crystal; space group; system; theory; remark; result
fluorite-type thoria; -; V_Th migration, 4- charge state; CCSD(T) embedded in RPA+; not checked against measurements; migration barrier (one hop, over the shortest distance, 3.96 Å) 5.84 eV
Al2MoO6; P42/mnm; (101) surface, ending in O over Al, O, O and Mo, from the bulk band edges; HSE06; -; electron affinity 5.39 eV
Mg₅In₂(0 2 1); Ibam; terminated by Mg over Mg and MgIn₂; r2SCAN; -; work function 3.93 eV
zincblende indium phosphide; -; diffusion of interstitial Mo, 1+ charge state, unpaired electrons: 5; RPA+ on r²SCAN's orbitals; The test that the top is a first-order saddle didn't settle; migration barrier (in all three dimensions) 1.01 eV